First-principles data

Calculations on tungsten incorporated on the vanadium sublattice (13-fold site) in V₃Pd₂ (#139) (1 out of 15) with r²SCAN+SOC (remark: doubtful: it includes the strain energy of another functional's geometry) yield a substitution energy E_sub of 0.60 eV.